Calculated properties

Ge2Se2SnTe in #156, [11-20] axis strained uniaxially by -0.75% / DFT (PBE) / mean lateral strain ε_lat 0.263 %
PtPdNi2 in C2/m, +2% uniaxial strain along [100] / SevenNet-l3i5 (machine-learned potential) / volume per atom 13.6 Å³ per atom
CsCl-type LiAu in Pm-3m / PW91 / mean density of states in a window of roughly ±0.2 eV centred on E_F 0.236 states/eV per atom / average electron speed at the Fermi level 11.16 10⁵ m/s
NbCo in Pm-3m, +0.5% uniaxial strain along [111] / AM05 / magnetic moment 0.00 μ_B/atom
Al3Ti in #123 / DFT (PBE) / volume per atom 16.5 Å³ per atom
Hf2O6PbSr in #123 / DFT (PBEsol) (remark: doubtful: it includes the strain energy of another functional's geometry) / formation enthalpy -3.05 eV per atom
Hf2NbO8W in #6 / DFT (PBEsol) / calculated density 8.809 g/cm^3 / mean nearest-neighbour distance 2.019 angstrom / lattice constant a 4.859 angstrom / lattice parameter b 3.048 angstrom / cell length c 9.696 angstrom / β (conventional cell) 90.14 degrees
GaInSe2 in #164, +2.4% (0001) biaxial strain / r2SCAN+rVV10 / strain energy 9.105 meV atom⁻¹ / mean biaxial stress (tension positive) 2.223 GPa